## Sn2Si7C (space group P1), neutral Si vacancy (site 1 of 7), 30-atom cell, from the pure elements
RPBE results
remark: doubtful: it includes the strain energy of another functional's geometry
energy of formation: 1.15 eV

## alpha-Si3N4, neutral Si-site vacancy (site 2 of 2), in the nitrogen-rich limit, using a cell of 28 atoms
PBE results
remark: doubtful: it includes the strain energy of another functional's geometry
energy of formation: 8.96 eV

## Ta2Si (space group I4/mcm), neutral Si vacancy, 24-atom cell, Si-rich
PET-OMAD-S (machine-learned potential) results
energy of formation: 3.27 eV

## In2GaAl2P5 (space group Cm), neutral In vacancy (site 2 of 2), 30-atom cell, from the pure elements
PBEsol results
energy of formation: 4.25 eV

## ordered MoS0.5Te1.5 (space group P3m1), neutral S-site vacancy, supercell size: 24 atoms, reference: pure elements
PET-OMat-S (machine-learned potential) results
remark: doubtful: it includes the strain energy of another functional's geometry
energy of formation: 3.20 eV

## Ge5Si7 (space group P3m1), neutral Ge-site vacancy (site 1 of 5), in the silicon-rich limit, using a cell of 36 atoms
PBEsol results
energy of formation: 2.40 eV

## LaYTa2O8 (space group P2), neutral interstitial Ta, supercell size: 24 atoms, reference: pure elements
vdW-DF-cx results
remark: doubtful: it includes the strain energy of another functional's geometry
energy of formation: 4.46 eV

## Mg3S2Se (space group I-4m2), neutral interstitial O, supercell size: 30 atoms, reference: pure elements
MACE-MPA-0 (machine-learned potential) results
energy of formation: -0.77 eV